Calculated properties

PBEsol predicts that Mn2FeCo in I4/mmm (remark: doubtful) has a unit cell dimension a of 3.446 Å, a c lattice constant of 6.881 Å, a density ρ of 9.131 g/cm3, a ⟨d$_{NN}$⟩ of 2.435 Å and a shortest interatomic distance d$_{min}$ of 2.435 Å.

evGW0@PBEsol predicts that CdZn3Te4 in Pmm2 has a computed maximum gap around the Fermi energy of 1.845 eV and a computed highest occupied to lowest unoccupied eigenvalue gap of 1.845 eV.

TM gives the I$_3$In$_2$Na(001) surface in Immm, #71 (21.5 Å film) (remark: doubtful: it includes the strain energy of another functional's geometry) a surface energy γ of 0.2 J/m^2.

r2SCAN predicts that Au$_2$BaGeS$_2$Se$_2$ in P2$_1$2$_1$2, #18 has a mean atomic volume of 27 Å3/atom.

PBEsol gives F$_6$PbPd in R$\bar{3}$m, #166 a second-order elastic constant C$_{33}$ of 144.9 GPa, a second-order elastic constant C$_{44}$ of 24.87 GPa, a Voigt-Reuss-Hill Poisson ratio ν$_{VRH}$ of 0.378, an aggregate compressional wave velocity V$_P$ of 3.551 km/s, an aggregate shear-wave velocity V$_S$ of 1.573 km/s and a θ$_D$^el of 222.9 K.

HISS predicts that the (101) surface of α-cristobalite GeO2 in P41212 (12.3 Å film) has a valence band maximum below the vacuum level of 10.4 eV.

r2SCAN predicts that zinc-blende GaSb in F-43m has a unit cell dimension a of 6.130 Å. Measurements on it find a = 6.095 Å (diamond-like).

MACE-MPA-0 (machine-learned potential) predicts that Gd$_4$InRh in F$\bar{4}$3m, #216 has a heat of formation of -0.5 eV/atom.

PBEsol gives the CuGeSr(11$\bar{2}$0) surface in P$\bar{6}$m2, #187 (12.5 Å film) a surface energy γ of 1.0 J/m^2.

HSE06 gives Sb replacing Te (site 1 of 3) in Hg$_2$MgTe$_3$ in Cc, #9 (1 in 18) a computed maximum gap around the Fermi energy of 0.894 eV and a computed highest occupied to lowest unoccupied eigenvalue gap of 0.000 eV.

LDA gives Ti4InSiC2 in P-6m2 an average DOS within approximately ±0.4 eV of the Fermi level of 0.400 states/eV per atom.

r2SCAN gives Ca$_4$CoMg$_3$S$_8$ in Fmm2, #42 a density ρ of 2.696 g/cm3, a ⟨d$_{NN}$⟩ of 2.497 Å, a unit cell dimension a of 7.666 Å, a lattice parameter b of 9.746 Å, a c lattice constant of 18.09 Å and an average nearest-neighbor distance around Mg (CN = 5) of 2.470 Å.

Stillinger-Weber (force field) predicts that Cd4ZnSeTe4 in I-4m2 has a mean atomic volume of 31 Å3/atom.

r2SCAN+rVV10 predicts that Fe replacing Ir (next to 3 Al and 6 Th) in AlIrTh in P31m, #157 (1 in 9) has a substitution energy of 2.7 eV.

DD-PBE0 predicts that the neutral Nb vacancy in BrCl$_2$NbO in C2, #5 (30-atom cell) has a computed highest occupied to lowest unoccupied eigenvalue gap of 2.322 eV, a M$_{tot}$ per cell of 1 μ_B and a max. atomic spin moment m$_s$ of 0.557 μ_B.

r2SCAN+D4 gives the (111) surface of Cs2CeCl6 in Fm-3m (6.1 Å film) a surface energy γ of 0.1 J/m^2.